Q: What does HSE06 ΔSCF on r²SCAN+rVV10 geometries give for a Cl atom (bonded to Cl) of intact adsorbed Cl2 on pristine (-111) facet of m-HfO₂ (θ = 0.76 nm⁻²) (remark: its lab check passed, but had no case like this; at best metastable, as a reacted form is lower; less sure, as electrons probably drifted into a level that the hole pulls down)?
A: The EB(Cl 2p3/2) (adsorbate-free surface E_vac = 0, calibrated to one experimental line) is 205.52 eV.